According to PBEsol, TlSe-type InKS$_{2}$ has a lowest optical phonon at the zone centre (negative if imaginary) of 74.81 cm⁻¹, a mean electronic relative permittivity of 5.149, a long-wavelength refractive index (mean over directions) of 2.269 and a birefringence (extraordinary less ordinary index) of 0.323.

At the PBEsol level, Al$_{4}$P$_{2}$AsSb (P-42m, No. 111) shows a calculated band gap of 0.45 eV.

At the rev-vdW-DF2 level, litharge (lead(II) oxide) (biaxially strained by +2.25% in the (001) plane) shows a mean electron mass of 0.31 electron masses.

At the PBEsol level, ZrSnGe2O8 (P2/m) shows a density of 6.099 g/cm³, a mean distance to the nearest neighbour of 1.935 Å, a lattice constant a of 4.637 Å, a lattice constant b of 3.061 Å, a lattice constant c of 9.271 Å and a β of the conventional cell of 91.08 °.

According to non-SCC DFTB (tight binding), quartz (silica) (P3$_{2}$21, No. 154) (biaxially strained by -2% in the (0001) plane) has an energy relative to the unstrained cell of 2.466 meV/atom and a mean in-plane stress, positive in tension of -1.673 GPa.

According to GLLB-SC, SnGeO$_{2}$ (Cmc2$_{1}$, No. 36) has a calculated smallest direct gap of 3.332 eV.

At the PBE level, NiSnSe (P213) shows a volume of 19.0 Å³ per atom.

At the PBE level, a 2D sheet of boron phosphide (BP) shows an ionization potential of 5.31 eV.

At the PET-OMat-S (machine-learned potential) level, HfZrMg$_{2}$S$_{6}$ (R3, No. 146) shows an elastic constant C44 of 29.04 GPa, a Poisson's ratio (Hill average) of 0.318, a longitudinal speed of sound in a polycrystal of 5.300 km/s, a transverse speed of sound in a polycrystal of 2.736 km/s and an elastic Debye temperature of 329.6 K.

At the LDA level, zirconium monosilicide (ZrSi) (Cmmm, No. 65) (initial symmetry Pmm2) shows a density of states within about 0.4 eV of the Fermi level of 0.508 states/eV per atom.

According to HSE06, wurtzite aluminum arsenide has a calculated smallest direct gap of 2.393 eV. In experiments on AlAs (F-43m), the smallest direct gap is 3.0 eV (298 K).

At the PBEsol level, SrFe2P4O14 (P-1) (remark: not the ground state) shows a net moment of 0.48 μB per atom.

At the PBE level, Ca$_{4}$PSbO (I4mm, No. 107) (+1.6% (001) biaxial strain, out-of-plane dimension fixed) shows a hole mass (harmonic mean over directions) of 0.337 m_e, an energy relative to the unstrained cell of 4.699 meV/atom and a mean in-plane stress, positive in tension of 1.978 GPa.

According to rev-vdW-DF2, GeBi$_{3}$SbTe$_{7}$ (P3m1, No. 156) (biaxially strained by +1.2% in the (0001) plane) (remark: doubtful: the gap is so narrow that the bands may be inverted) has a mean electron mass of 0.11 electron masses.

According to SevenNet-l3i5 (machine-learned potential), NbLaCa$_{2}$O$_{6}$ (Fm-3m, No. 225) has a volume of 16.1 Å³ per atom.

According to PBE, InAuMg$_{2}$ (Pmm2, No. 25) (biaxially strained by -2% in the (010) plane) has a volume of 20.6 Å³ per atom.